First-principles data

PbMgBa (P4/nmm) by r²SCAN+rVV10 => volume 33.5 Å³/atom
ZnMoN2 (P63mc) by r²SCAN+rVV10 => volume 10.4 Å³/atom